Pb2ZrTiO6 (Pmm2), started as Pmm2
functional: PBEsol
unit cell dimension a: 4.008 angstrom
b-axis length: 7.934 angstrom
cell length c: 4.273 angstrom
mass per unit volume: 7.938 g/cm^3
mean distance to the closest neighbouring atom: 2.033 angstrom
shortest distance between lead and a neighbouring atom: 2.469 angstrom

Ca2CuO2Br2, two-dimensional (2D) nanosheet, +1.6% biaxial strain in its plane
functional: PBEsol
lowest Γ-point phonon frequency excluding acoustic modes (imaginary reported as negative): 53.11 1/cm

tetragonal SrSnTi2O6 (P4/mmm)
functional: MACE-MPA-0 (machine-learned potential)
c44: 85.91 GPa
isotropic Poisson ratio (VRH): 0.281
polycrystalline longitudinal elastic wave velocity vl: 7.486 km/s
polycrystalline shear wave velocity: 4.130 km/s
Debye temperature (elastic): 594.0 K

orthorhombic HfTi3O8 (Pmmm)
functional: PW91
remark: doubtful
electron band mass: 0.95 m_e